| Compound | Space group | Case | Functional | Result |
|---|---|---|---|---|
| SnInCu₂Pd₄ | Cmmm | - | mBEEF | electronic DOS in a window of about ±0.4 eV centered on the Fermi energy 0.305 states/eV per atom |
| Ge₃La₂S₆ | R3m | - | LDA | electronic DOS in a window of about ±0.4 eV centered on the Fermi energy 0.285 states/eV per atom |
| super-Cmcm InSb | - | +2.4% uniaxial strain along [100] | GGA-PBEsol | electronic DOS in a window of about ±0.4 eV centered on the Fermi energy 0.394 states/eV per atom; E(ε) − E(0) 6.121 meV/atom; σ (uniaxial, tension positive) 2.991 GPa |
| Zn₆AuPdIr₄ | I4/mmm | -1% uniaxial strain along [001] | HSEsol | electronic DOS in a window of about ±0.4 eV centered on the Fermi energy 0.274 states/eV per atom; E(ε) − E(0) 0.778 meV/atom; σ (uniaxial, tension positive) -1.865 GPa |
| Pt₂YCa | C2 | - | r2SCAN+SOC | electronic DOS in a window of about ±0.4 eV centered on the Fermi energy 0.447 states/eV per atom |
| Cu₅Rh | P2/m | - | HSE | electronic DOS in a window of about ±0.4 eV centered on the Fermi energy 0.295 states/eV per atom |
| InNb₂Hf₂ | I4/mmm | - | r²SCAN | electronic DOS in a window of about ±0.4 eV centered on the Fermi energy 0.838 states/eV per atom |
| Sn₂CGe | P3m1 | - | LDA | electronic DOS in a window of about ±0.4 eV centered on the Fermi energy 0.174 states/eV per atom |
| Y5Sc3O4 | C2 | - | GGA-PBEsol | electronic DOS in a window of about ±0.4 eV centered on the Fermi energy 0.722 states/eV per atom; Hill shear modulus 55.80 GPa; Young's modulus (Voigt–Reuss–Hill average) 140.6 GPa; frequency of the highest optical mode at Γ in the computed cell 454.7 1/cm; energy relative to the composition-weighted average of Sc₂O and Y₂O in their I41/amd forms 44.96 meV/atom; Voigt-Reuss-Hill Poisson ratio ν_VRH 0.260 |
| MnAs4 | P-1 | - | GGA-PBEsol | electronic DOS in a window of about ±0.4 eV centered on the Fermi energy 0.380 states/eV per atom; frequency of the highest optical mode at Γ in the computed cell 323.6 1/cm |
| Sn₂Ir₂Cu | C2/m | - | r2SCAN+SOC | electronic DOS in a window of about ±0.4 eV centered on the Fermi energy 0.489 states/eV per atom |
| HfZr3Pt8 | Immm | - | GGA-PBEsol | electronic DOS in a window of about ±0.4 eV centered on the Fermi energy 0.659 states/eV per atom |